Calculated properties

compound & method & remark & distance to the closest Te atom at the transition state for the easiest surface hop [Å] & vertical distance above the clean surface's outermost atom at the saddle of the minimum-barrier hop [Å] & q$_{Bader}$ at the saddle point of the easiest hop [e] & abs(m$_s$) of the adatom from Hirshfeld partitioning, saddle point of the lowest-barrier hop [Bohr magnetons] \\
\hline
single Sn adatom on a MoTe$_2$ monolayer & r²SCAN+rVV10 & functionals disagree on its spin & 2.98 & 2.40 & 0.33 & 0.96 \\